First-principles data

## orthorhombic Cu$_{5}$Al$_{7}$ (Amm2, no. 38)
DFT (PBEsol) results
D(E) averaged from about 0.4 eV below to about 0.4 eV above E$_{F}$: 0.317 states/eV per atom

## trigonal lanthanum lutetium oxide (LaLuO$_{3}$) (P3m1, no. 156), -0.8% biaxial strain in the (11-20) plane
PET-OMat-S (machine-learned potential) results
ΔE vs. the undeformed cell: 0.822 meV per atom
half-trace of the in-plane stress tensor (compression negative): -1.109 GPa

## ScTlSe2O8 (P-3m1)
HSE06 hybrid DFT results
D$_{calc}$: 4.088 g/cm³
mean nearest-neighbour distance: 1.801 angstrom
a-axis lattice constant: 5.510 angstrom
lattice parameter c: 8.270 angstrom
average Se-site bond length (4 nearest neighbors): 1.632 angstrom

## tetragonal Co$_{5}$PtCu (I4mm, no. 107)
HSE06 hybrid DFT results
remark: doubtful: the cell isn't fully relaxed
magnetic moment per atom: 1.46 μB/atom

## Ti3Al3CN5 (P3m1)
HSE06 hybrid DFT results
calculated energy gap: 0.00 eV

## monoclinic FrCs$_{3}$H$_{4}$O$_{4}$ (Cm, no. 8)
HSE06 hybrid DFT results
D$_{calc}$: 4.828 g/cm³
mean nearest-neighbour distance: 1.658 angstrom

## Mg3TeSe2 (Immm), +1% biaxial strain in the (010) plane
HSE06 hybrid DFT results
calculated energy gap: 1.49 eV

## cubic MgIrLi$_{2}$ (F$\bar{4}$3m, no. 216)
mBEEF results
D(E) averaged from about 0.2 eV below to about 0.2 eV above E$_{F}$: 0.315 states/eV per atom
ΔE relative to I4/mmm: -34.35 meV per atom

## SnGeSeTe (R3m)
HSE06 hybrid DFT results
a-axis lattice constant: 4.198 angstrom
lattice parameter c: 21.78 angstrom
D$_{calc}$: 5.962 g/cm³
mean nearest-neighbour distance: 2.831 angstrom
smallest first-neighbour distance of tellurium: 2.835 angstrom
longest Te–neighbour distance in the first coordination sphere: 2.835 angstrom

## rhombohedral Sc$_{2}$CI$_{2}$ (R$\bar{3}$m, no. 166), started as C2/m
SCAN+rVV10 results
average electron effective mass: 0.56 m_0

## Sn2HfS6, sheet
HSE06 hybrid DFT results
remark: doubtful: it includes the strain energy of another functional's geometry
formation energy from the elements: -0.82 eV per atom

## PuAu5 (P6/mmm)
PET-OMat-S (machine-learned potential) results
volume: 21.1 Å3/atom